Calculated properties

- Ge2H6O2S [Cmcm]: rVV10 conduction-band effective mass 0.78 m_0
- Be4CsAs3 [P4/mmm]: LDA (VWN) conduction-band effective mass 0.36 m_0